Calculated properties

compound	case	method	remark	Fermi level position above the Si0.5Ge0.5 VBM where the stable charge state changes between -1 and -2 [eV]
Ge vacancy near the SiO2/Si0.5Ge0.5(001) interface (Si0.5Ge0.5 strained to Si)	9.1 Å into the Si0.5Ge0.5 from interface 2, at a site bonded to 2 Ge + 2 Si	HISS	one site in one model; a nearby site is lower; a lower state of another sort isn't counted; not converged with the cell's size; the same calculation in HSE06 missed its lab check	0.81